Simulation summary

Within r²SCAN, Sc at the (11-21)[1-100] symmetric tilt grain boundary in hcp Ru (substituting for Ru, 2.39 solute atoms per nm²) is found to have a shortest Sc–Ru interatomic distance of 2.52 Å, a Bader charge of the Sc solute of 1.48 e and a solute-induced expansion normal to the boundary (relative to the clean boundary) of 0.05 Å.